Calculated properties

Na₃LaAs₂ (P3̄m1) by WC -> onset of the high-absorption region (α ≥ 10/μm) 1.575 eV, power reflection coefficient at 589 nm 46.85 %, refractive index n (λ = 589 nm) 3.567, extinction coefficient k at 589 nm 2.447, refractive index n (λ = 193 nm) 0.794, extinction coefficient k at 193 nm 1.739